DFT (PBE) predicts that tetragonal MgSnSTe (P4/mmm) has a mean atomic volume of 26.1 Å³/atom.